First-principles data

BaCa2As2 in P-3m1, trigonal, electrons by r2SCAN with spin–orbit coupling => Seebeck coefficient at 300 K and a carrier concentration of 1e+18 cm⁻³ -533 uV/K, Seebeck coefficient at 300 K and a carrier concentration of 1e+19 cm⁻³ -336 uV/K, Seebeck coefficient at 300 K and a carrier concentration of 1e+20 cm⁻³ -154 uV/K, Seebeck coefficient at 300 K and a carrier concentration of 1e+21 cm⁻³ -42 uV/K